{"compound": "the reaction N2H4* → NH2NH* + H* on Mo(110) precovered with 1.7 C6H6 per nm²", "system": "1.75 nm² cell", "method": "r²SCAN+rVV10//rev-vdW-DF2", "remark": "not checked against measurements", "reaction energy relative to isolated adsorbed species, without coadsorbate interactions [eV]": -1.42}
{"compound": "reaction Ru(dmpd)2* + H* → Ru(dmpd)* + Hdmpd* on Ru(10-11)", "system": "Hdmpd: 2,4-dimethyl-1,3-pentadiene, dmpd: 2,4-dimethylpentadienyl", "method": "r²SCAN+rVV10//rev-vdW-DF2", "remark": "this method puts whole depositions too far uphill", "reaction energy relative to isolated adsorbed species, without coadsorbate interactions [eV]": -3.50}
{"compound": "dissociation of adsorbed HCN to adsorbed CH and N on Sc/Si-terminated ScSi(010) (unit cell with c < a < b)", "method": "rev-vdW-DF2", "remark": "not checked against measurements", "reaction energy relative to isolated adsorbed species, without coadsorbate interactions [eV]": -0.19}
{"compound": "CHCCHCHCHC(ads) → CCHCHCHCC(ads) + H(ads) on RuAl(110) with mixed Al/Ru termination", "method": "r²SCAN+rVV10//rev-vdW-DF2", "remark": "not checked against measurements; the slab's lower magnetic state isn't used", "reaction energy relative to isolated adsorbed species, without coadsorbate interactions [eV]": 0.22}
{"compound": "the reaction CH2C(O)CHC* → CH2CCHC* + O* on Al-terminated Ni2Al3(10-11)", "method": "RPBE//rev-vdW-DF2", "remark": "not checked against measurements", "reaction energy relative to isolated adsorbed species, without coadsorbate interactions [eV]": -0.61}
{"compound": "dissociation of adsorbed SiBr3N(CH3)2 into adsorbed SiBr2N(CH3)2 and Br on Si/Ti-terminated C54 TiSi2(131) (a < b < c setting)", "method": "RPBE//rev-vdW-DF2", "remark": "not checked against measurements; a bond is so stretched that an adsorbate may be little more than its pieces", "reaction energy relative to isolated adsorbed species, without coadsorbate interactions [eV]": -2.17}
{"compound": "elementary step SiH2Cl2(ads) → SiHCl2(ads) + H(ads) on Ni-terminated δ-Ni2Si(100) (cell axes b < a < c) at Ni precoverage of 22.9 nm⁻²", "system": "A = 1.05 nm²", "method": "rev-vdW-DF2", "remark": "not checked against measurements; an adsorbed state may be short-lived; it may split as it lands", "reaction energy relative to isolated adsorbed species, without coadsorbate interactions [eV]": -1.99}
{"compound": "reaction Al(N(CH3)2)3* → Al(N(CH3)2)2* + N(CH3)2* on Al-terminated D023-ZrAl3(110)", "method": "optB88-vdW//rev-vdW-DF2", "remark": "this method puts whole depositions too far uphill", "reaction energy relative to isolated adsorbed species, without coadsorbate interactions [eV]": -0.65}
{"compound": "elementary step *CH2CHCHC → *CHCHCHC + *H on tetragonal-phase MoSi2(110) with mixed Mo/Si termination", "method": "optB88-vdW//rev-vdW-DF2", "remark": "not checked against measurements", "reaction energy relative to isolated adsorbed species, without coadsorbate interactions [eV]": 0.18}
{"compound": "the reaction CH3CH(CH3)NCH* → CH3C(CH3)NCH* + H* on Al-terminated NiAl(100)", "method": "RPBE//rev-vdW-DF2", "remark": "not checked against measurements", "reaction energy relative to isolated adsorbed species, without coadsorbate interactions [eV]": 0.40}
{"compound": "β-Si3N4(0001) slab covered with 6.0 F/nm² and 6.0 NH/nm²", "system": "etch step (*N)2SiF2 + HF(g) + HF(g) → (*N)SiF3 + *NH + HF(g) (HF breaking the Si-N back bond, with a second HF as the proton's relay; once the site has reacted with 1 HF; the site also has a dative bond to *NH2), in-plane cell area of 1.50 nm²", "method": "r²SCAN+rVV10", "remark": "not checked against measurements; other bonds change too", "net energy change from isolated reactants to isolated products [eV]": -1.65, "ΔEr for the most favorable site identified (isolated reactants → isolated products) [eV]": -1.72, "relative energy of the adsorbed product state (separated reactants = 0) [eV]": -2.07, "desorption energy of the gas-phase product [eV]": 0.42}
{"compound": "otherwise clean Si(001)-2×1 with a top layer of Ge", "system": "reaction SbH* → Sb* + H* (decomposition of an adsorbed fragment; the group's H moves to a surface Ge atom that is two bonds from its site) bridging the two atoms of one dimer (Ge and Ge), simulation cell of area 2.36 nm²", "method": "RPBE//r²SCAN+rVV10", "remark": "not checked against measurements; the path was followed in a higher electronic state", "ΔE [eV]": 0.20}
{"compound": "dissociative step Si2H6* → 2 SiH3* on the Si-terminated Mo3Si(110) slab precovered to 5.9 I nm⁻²", "system": "A = 1.35 nm²", "method": "optB88-vdW//rev-vdW-DF2", "remark": "not checked against measurements; it may split as it lands; an adsorbed state may be short-lived", "reaction energy relative to isolated adsorbed species, without coadsorbate interactions [eV]": 1.09}
{"compound": "α-cristobalite SiO2(101) with 4.9 single silanols per nm²", "system": "reaction O-Zr(NMe2)3* + O3 → O-Zr(NMe2)2(NMeCH2-OOOH)* (oxidant's insertion; following O-H* + Zr(NMe2)4 → O-Zr(NMe2)3* + HNMe2; the grafted Zr is bonded to one O and one OH of the surface), 1.63 nm² cell", "method": "rev-vdW-DF2//r²SCAN+rVV10", "remark": "not checked against measurements; other bonds change too; the starting surface has a lower form", "E(product) − E(separated reactants) [eV]": -2.31}
{"compound": "otherwise H-covered Ge(001)-2×1", "system": "reaction BCl2* + H* → BCl* + HCl(g) (elimination from an adsorbed fragment; the group's Cl leaves with the other site's H, and its B atom bonds to that site) at neighbouring atoms of two dimers in one row (Ge-BCl2 and Ge-H), 2.56 nm² cell", "method": "HSE06-D3(BJ)//r²SCAN+rVV10", "remark": "not checked against measurements", "ΔE_rxn (separated products) [eV]": 2.31, "reaction energy ΔE before by-product desorption, products adsorbed [eV]": 2.05, "E_des of the gaseous product [eV]": 0.26}
{"compound": "a-Hf2Si2O5N2", "system": "reaction Hf-O + HCl → Hf-Cl + H-O of one molecule with one Hf-O bond, cleavage of one 2.04 Å bond selected for a low-lying TS, attacked Hf coordinated to 2 N and 3 O, departing O to 3 Hf at 100° and 143° relative to the cleaved bond", "method": "r²SCAN on r²SCAN+rVV10 geometries", "remark": "the same calculation in r2SCAN+rVV10 missed its lab check on reaction energies; a learned potential made the glass; the search is unsure in glasses with a metal; the molecule splits at another bond first; the attacked bond doesn't fully break", "energy of the product minus that of the free molecule plus the empty glass [eV]": -0.78}